At the r²SCAN + transition-state theory level, interstitial H in amorphous Ga-Zn oxide (Ga:Zn = 1:1) (162-atom sample no. 7) (remark: a learned potential made the glass; not checked against measurements) shows a ratio of the proton's diffusivity to the deuteron's (at 100 °C) of 1.9, a ratio of the proton's diffusivity to the deuteron's (at 200 °C) of 1.6 and a ratio of the proton's diffusivity to the deuteron's (at 300 °C) of 1.5.